{"formula": "rhombohedral TlO3Br", "sg": "R3m, No. 160", "xc": "DFT-r2SCAN", "V/N [Å3/atom]": 17.8}
{"formula": "tetragonal ordered Sn0.5Si0.5P", "sg": "I-42d, No. 122", "case": "at the lattice parameters of ZnSiP2", "xc": "r²SCAN+SOC", "DOS within ~0.2 eV of E_F [states/eV per atom]": 0.546}